DFT results

Compound & Symmetry & System & Method & Result \\
\hline
RuCu$_8$Al$_3$ & P3m1 & neutral aluminum-on-copper antisite defect (Al$_\text{Cu}$) (site 2 of 8), periodic cell with 36 atoms & HSEsol & density of states N(E) averaged over approximately E$_F$ ± 0.4 eV 0.307 states/eV per atom \\
LaScGa$_6$ & P4/mmm & neutral nitrogen interstitial (N$_\text{i}$), periodic cell with 32 atoms & optB86b-vdW & density of states N(E) averaged over approximately E$_F$ ± 0.4 eV 0.454 states/eV per atom \\
Pt$_3$Ag$_2$ & P$\bar{3}$m1 & - & LDA & density of states N(E) averaged over approximately E$_F$ ± 0.4 eV 0.865 states/eV per atom \\
LaCo$_4$B & P6/mmm & substitutional zirconium impurity at the lanthanum site (Zr$_\text{La}$) (18-fold site), 1 of 6 replaced & HSE06 & density of states N(E) averaged over approximately E$_F$ ± 0.4 eV 0.352 states/eV per atom; spin polarization around the Fermi energy -6.20 %; net magnetic moment of the simulation cell (spin only) 36 μ_B; highest spin magnetic moment among all atomic sites 2.021 μ_B \\
Co$_2$PtCu$_4$Al$_3$ & P3m1 & neutral copper-on-cobalt antisite defect (Cu$_\text{Co}$) (11-fold site), periodic cell with 30 atoms & optB88-vdW & density of states N(E) averaged over approximately E$_F$ ± 0.4 eV 0.699 states/eV per atom; spin polarization around the Fermi energy -35.27 %; net magnetic moment of the simulation cell (spin only) 4.154 μ_B; highest spin magnetic moment among all atomic sites 0.908 μ_B \\
Fe7Ir & I4/mmm & - & r²SCAN & density of states N(E) averaged over approximately E$_F$ ± 0.4 eV 0.645 states/eV per atom; spin polarization around the Fermi energy -47.91 %; highest spin magnetic moment among all atomic sites 2.935 μ_B \\
LaRuGe$_3$ & I4mm & - & r2SCAN+rVV10 & density of states N(E) averaged over approximately E$_F$ ± 0.4 eV 0.371 states/eV per atom \\
AuF2 & Cmce & Cu substituting for Au, 1 in 8 & rVV10 & density of states N(E) averaged over approximately E$_F$ ± 0.4 eV 0.299 states/eV per atom; net magnetic moment of the simulation cell (spin only) 0.000 μ_B; highest spin magnetic moment among all atomic sites 0.521 μ_B \\
WSTe & F-43m & - & HSE06 & density of states N(E) averaged over approximately E$_F$ ± 0.4 eV 0.557 states/eV per atom \\
Nb$_3$Ru$_4$Al & P4/mmm & - & PBEsol & density of states N(E) averaged over approximately E$_F$ ± 0.4 eV 0.757 states/eV per atom \\
δ-Al3Ni2 & P-3m1 & Zr substituting for Al (6-fold site), 1 in 18 & SCAN & density of states N(E) averaged over approximately E$_F$ ± 0.4 eV 0.299 states/eV per atom \\
TaNb$_2$CN$_2$ & P3m1 & neutral carbon vacancy (V$_\text{C}$) (site 1 of 2), periodic cell with 48 atoms & PBEsol & density of states N(E) averaged over approximately E$_F$ ± 0.4 eV 0.330 states/eV per atom \\